DFT results

Q: What does r²SCAN give for GdCd3 (P63/mmc)?
A: The maximum magnetic moment on an individual atom is 7.26 Bohr magnetons, the saturation magnetization is 0.00 T, the modulus of the electron spin polarization P(E<sub>F</sub>) is 0.00 % and the energy by which FM order is favored over the best competing order is -23 meV per magnetic atom.

Task: estimate the r²SCAN result for Nd<sub>3</sub>FeO<sub>6</sub> (Cmc2<sub>1</sub>).
Answer: atomic volume 15 Å3/atom

Q: What does HSE06, as a correction to r2SCAN give for the (110) surface of pyrochlore La2Hf2O7 (Fd-3m)?
A: The depth of the HSE06 conduction band minimum below the vacuum level is 0.72 eV and the E<sub>vac</sub> − E<sub>VBM</sub> (HSE06) is 6.67 eV.

Task: estimate the r²SCAN result for EuHfN<sub>2</sub> (R-3m).
Answer: modulus of rigidity (G) 133 GPa and modulus of elasticity 320 GPa

In experiments on Sn (I41/amd), the work function is 4.3 eV (clean surface).
Q: What does r²SCAN give for the (111) facet of face-centered cubic elemental tin?
A: The work function φ is 4.1 eV.

Task: estimate the r²SCAN result for Rh4Cu (R-3m).
Answer: formation energy per atom 0.0 eV atom⁻¹

Q: What does HSE06+D3 give for Hg<sub>3</sub>GeO<sub>2</sub>F<sub>6</sub> (P-3m1)?
A: The computed E<sub>g</sub> is 3.5 eV.

Q: What does band alignment in G0W0 (on r2SCAN's bands) give for the (100) surface of Sb2Te2S (Pnma)?
A: The G0W0 ionization potential of the most stable surface is 5.28 eV and the G0W0 electron affinity is 4.60 eV.